DFT results

Formula & Symmetry & System & Theory & Surface formation energy [J/m2] \\
\hline
Pb2SeTe & I41/amd & (101) surface, 11.2 Å film & HSE06 & 0.19 \\